First-principles data

formula & space group & method & equilibrium crystal shape (ECS) elongation & flatness of the equilibrium crystal habit & proportion of the equilibrium particle surface occupied by the dominant facet type [%] & mean specific surface energy of the Wulff polyhedron [J/m2] & formation energy ΔE$_{f}$ for a 5 nm crystallite [eV/atom] & sphericity of the equilibrium crystal shape \\
\hline
NaPt3Si2 & Imm2 & r2SCAN & 1.11 & 1.03 & 23 & 1.16 & -0.575 & 0.94 \\